First-principles data

* Se5Te [C2], -1.5% biaxial strain in the (010) plane: DFT-LDA strain energy 3.247 meV atom⁻¹, average in-plane stress (tensile positive) -1.446 GPa